Computed values

Crystal & Space group & System & Functional & Remark & Result & measured \\
\hline
IrPtNi$_3$Al$_5$ & P4mm, no. 99 & under biaxial strain of -1.2% in the (001) plane & TASK & - & electronic density of states near the Fermi level (within about 0.2 eV) 0.302 states/eV per atom & - \\
Fe$_3$Ni$_7$ & C2/m, no. 12 & under biaxial strain of +1.5% in the (001) plane & HSE03 & - & electronic density of states near the Fermi level (within about 0.2 eV) 0.219 states/eV per atom; DOS spin polarization near E$_F$ 2.53 %; largest atomic spin magnetic moment 3.490 μB & - \\
LaNiO$_2$ & P4/mmm, no. 123 & P = 10 GPa & vdW-DF-cx & - & electronic density of states near the Fermi level (within about 0.2 eV) 0.313 states/eV per atom; mean Fermi velocity ⟨v$_F$⟩ 4.818 10⁵ m/s; largest atomic spin magnetic moment 0.000 μB & - \\
Ba$_2$IrPtSe$_6$ & Fm$\bar{3}$m, no. 225 & P = 4 GPa & LDA & - & electronic density of states near the Fermi level (within about 0.2 eV) 1.048 states/eV per atom & - \\
In$_3$BAs$_4$ & R$\bar{3}$m, no. 166 & P = 6 GPa & LDA & - & electronic density of states near the Fermi level (within about 0.2 eV) 0.415 states/eV per atom & - \\
Pd$_5$PtC$_2$ & C2, no. 5 & - & HSE03 & - & electronic density of states near the Fermi level (within about 0.2 eV) 0.324 states/eV per atom & - \\
Hf$_3$Si$_2$ & P4/mbm, no. 127 & - & PBEsol+SOC & - & electronic density of states near the Fermi level (within about 0.2 eV) 0.698 states/eV per atom & - \\
Co$_3$PtGe$_4$ & C2/m, no. 12 & constrained to the Co$_3$NiGe$_4$ lattice & BEEF-vdW & - & electronic density of states near the Fermi level (within about 0.2 eV) 0.456 states/eV per atom & - \\
Fe$_6$GaGe & P$\bar{6}$m2, no. 187 & under biaxial strain of -2% in the (0001) plane & PBEsol & - & electronic density of states near the Fermi level (within about 0.2 eV) 0.780 states/eV per atom; DOS spin polarization near E$_F$ 0.64 %; largest atomic spin magnetic moment 2.054 μB; energy difference ΔE with respect to the unstrained lattice 12.25 meV atom⁻¹; direction-averaged in-plane stress σ$_{ip}$ (positive for tension) -8.335 GPa & - \\
ScTa5 & Cm & at 1 GPa & r²SCAN+SOC & - & electronic density of states near the Fermi level (within about 0.2 eV) 0.977 states/eV per atom & - \\
RhCuZn$_4$ & C2/m, no. 12 & - & rev-vdW-DF2 & - & electronic density of states near the Fermi level (within about 0.2 eV) 0.337 states/eV per atom & - \\
NiCl3 & R-3c & - & r2SCAN & - & electronic density of states near the Fermi level (within about 0.2 eV) 0.469 states/eV per atom; DOS spin polarization near E$_F$ 60.87 %; largest atomic spin magnetic moment 0.963 μB & - \\
WAlO$_4$ & Cmmm, no. 65 & +1.5% strain along the [010] axis, no transverse cell relaxation & HSE06 & - & electronic density of states near the Fermi level (within about 0.2 eV) 0.057 states/eV per atom; energy difference ΔE with respect to the unstrained lattice 3.016 meV atom⁻¹; σ (uniaxial, tension positive) 6.330 GPa & - \\
CoNi$_5$ & P4/mmm, no. 123 & under biaxial strain of +1.5% in the (001) plane & AM05 & - & electronic density of states near the Fermi level (within about 0.2 eV) 1.450 states/eV per atom; DOS spin polarization near E$_F$ -76.78 %; largest atomic spin magnetic moment 1.636 μB & - \\
InBi$_2$ & P6/mmm, no. 191 & +1.6% strain along the [1$\bar{1}$00] axis, no transverse cell relaxation & optB88-vdW & - & electronic density of states near the Fermi level (within about 0.2 eV) 0.537 states/eV per atom & - \\
Zr$_2$W$_2$N$_3$ & C2/m, no. 12 & uniaxial strain ε = -1.6% along [100] & HISS & - & electronic density of states near the Fermi level (within about 0.2 eV) 0.166 states/eV per atom; energy difference ΔE with respect to the unstrained lattice 3.497 meV atom⁻¹; σ (uniaxial, tension positive) -5.910 GPa & - \\
Ca$_2$Pt$_4$AgSb$_3$ & P$\bar{4}$m2, no. 115 & - & HISS+SOC & doubtful & electronic density of states near the Fermi level (within about 0.2 eV) 0.295 states/eV per atom & - \\
AgCuSe$_2$ & P2$_1$/c, no. 14 & - & r2SCAN & - & electronic density of states near the Fermi level (within about 0.2 eV) 0.343 states/eV per atom & - \\
cubic lanthanum manganite & - & - & PBEsol & - & electronic density of states near the Fermi level (within about 0.2 eV) 0.233 states/eV per atom; DOS spin polarization near E$_F$ -27.30 %; largest atomic spin magnetic moment 2.823 μB & LaMnO3 (Pnma): ordered moment 3.7 μB (for Mn) \\
Cu$_2$VTe$_3$Se & Cm, no. 8 & - & rev-vdW-DF2 & - & electronic density of states near the Fermi level (within about 0.2 eV) 0.634 states/eV per atom & - \\
chromium monosilicide & P2$_1$3, no. 198 & (111) in-plane biaxial strain of +3%, no out-of-plane cell relaxation & r2SCAN & doubtful: the average over energy may be far from the value at the Fermi level itself, and can even change the other way & electronic density of states near the Fermi level (within about 0.2 eV) 1.049 states/eV per atom & - \\
Rh$_5$Ni$_4$ & C2/m, no. 12 & - & PBEsol & - & electronic density of states near the Fermi level (within about 0.2 eV) 1.746 states/eV per atom; largest atomic spin magnetic moment 0.383 μB & - \\
Y$_2$ZrO$_2$ & I4/mmm, no. 139 & - & LDA & - & electronic density of states near the Fermi level (within about 0.2 eV) 1.017 states/eV per atom & - \\
CrMn$_3$Ni$_2$ & Amm2, no. 38 & under biaxial strain of +0.8% in the (001) plane & r2SCAN & - & electronic density of states near the Fermi level (within about 0.2 eV) 1.263 states/eV per atom; energy difference ΔE with respect to the unstrained lattice 1.835 meV atom⁻¹; direction-averaged in-plane stress σ$_{ip}$ (positive for tension) 3.583 GPa & - \\